## wurtzite-derived BeSiN2, -1.5% biaxial strain in the (001) plane
DFT-HSE06 results
calculated electronic band gap: 6.36 eV

## MnAu2Al (space group Pmmm), on the lattice of MnAu2Ga
DFT-HSE06 results
calculated electronic band gap: 0.00 eV

## AgSe2O5 (space group C2/c), -1.5% biaxial strain in the (001) plane
rev-vdW-DF2 results
calculated electronic band gap: 0.00 eV

## Ni2CuSn (space group Fm-3m), -3% biaxial strain in the (111) plane
SG4 results
calculated electronic band gap: 0.00 eV

## ScGaO3 (space group P63/mmc), on the lattice of ScInO3
GW (G0W0@PBEsol) results
calculated electronic band gap: 2.61 eV

## Ba3FeSn2O9 (space group P-3m1), at 10 GPa
DFT-PBEsol results
calculated electronic band gap: 0.00 eV

## Sn6SSeTe4 (space group Cm), on the lattice of Pb6SSeTe4
DFT-r2SCAN results
calculated electronic band gap: 0.37 eV

## YWO4 (space group I41/a), at 12 GPa
DFT-r2SCAN results
calculated electronic band gap: 0.00 eV